Calculated properties

Task: estimate the PBEsol on HSE06 geometries result for a germanium-for-magnesium substitution in MgO (magnesium monoxide) (charge +1, spin 1/2, about Oh symmetry, nucleus: Mg with 6 O at 2.07 to 2.13 Å, 3.01 Å from the atom with the most spin, mean of 12 alike) (remark: this charge is never the stable one).
Answer: quadrupole coupling eQVzz/h of ²⁵Mg -1.19 MHz and net spin on the atom (in its Voronoi cell) 0.000 electrons